Calculations on TlErS2 (R-3m) with r2SCAN+rVV10 yield a distance to the next valence band of 1.02 eV.
Calculations on BaAg2SiTe2S2 (C2) with r2SCAN+rVV10 yield an electron density of states mass of 0.49 m_e, an effective density of conduction states at 300 K of 8.6e+18 per cm³, a distance to the next conduction band of 1.61 eV, a hole mass of 0.48 m_e, a hole density of states mass of 0.52 m_e and an effective density of valence states at 300 K of 9.5e+18 per cm³.